crystal, symmetry, case, method, remark, workfunction [eV], experiment
TaSi2, I4/mmm, "(001) surface, 4.1 Å film", revPBE, -, 4.5, TaSi2 (P6222): work function 4.71 eV (298 K)
half-Heusler ScPdSb, F-43m, "(110) surface, 6.7 Å film", WC, doubtful, 3.8, -
Ti, -, "slab cut parallel to the (001) plane, about 12 Å thick", r2SCAN meta-GGA, -, 4.0, -
HfSi, P63/mmc, "(10-10) slab, 15.9 Å film", WC, -, 4.5, -
CoSi2, -, "(110) film, about 8 Å thick, with Fe for the outermost Si", DFT (PBEsol), -, 4.8, -
ThSi2-type BaGe2, I41/amd, "(110) surface, 8.4 Å film", r2SCAN meta-GGA, -, 3.2, -
ZrNb, P21/m, "(001) surface, 11.3 Å film", DFT (PBEsol), -, 3.4, -
ZnIn2S4, -, "Se substituting for S (next to 3 Zn) in a sheet, 1 in 16", rSCAN, doubtful, 6.7, -
WTiC2, -, "(11-20) film, about 8 Å thick ({110} on the underlying cubic axes), with Hf for the outermost Ti", RPBE, -, 3.8, -
As2Se3, -, "neutral As vacancy (3-fold site) in a sheet, 30-atom cell", DFT (PBE), doubtful, 5.2, -
NiClI, R3m, "two-dimensional structure, 1 layer", DFT-LDA, doubtful, 5.9, -
TiAl2, Cmmm, "(100) surface, 11.8 Å film", PW91, -, 4.2, -
MgIn2, C2/m, "(010) slab, 4.3 Å film", r2SCAN+D3(BJ), -, 3.8, -
CaMnSn, P4/nmm, "(100) surface, 8.9 Å film", DFT (PBEsol), not the ground state, 3.5, -
B33 ZrNi, Cmcm, "(001) surface, 6.1 Å film", PW91, -, 3.3, -
W3MoSi8, Cmmm, "(010) slab, 7.9 Å film", PW91, -, 4.5, -
Ti2CrN3, Immm, "(010) slab, 6.3 Å film", DFT (PBE), -, 3.3, -
In3GaTe4, P-1, "(010) slab, 13.9 Å film", r2SCAN meta-GGA, -, 4.2, -
SbInSeTe2, R3m, "sheet, 3 layers", PBE+D3(BJ), doubtful, 4.2, -
MnZnS2, -, "slab cut parallel to the (110) plane, about 7 Å thick ({100} on the underlying cubic axes), with Sn for the outermost Mn", DFT (PBE), -, 3.8, -
SrGa2Al2, C2/m, "(010) slab, 4.4 Å film", DFT (PBE), -, 4.0, -
PtPdSi2, Pmc21, "(010) slab, 12.0 Å film", DFT (PBE), -, 4.6, -
TaGa3, -, "slab cut parallel to the (100) plane, about 10 Å thick, with Pd for the outermost Ga", DFT (PBE), -, 4.6, -
Ag2PdO2, Immm, "(010) slab, 9.1 Å film", DFT (PBE), -, 5.1, -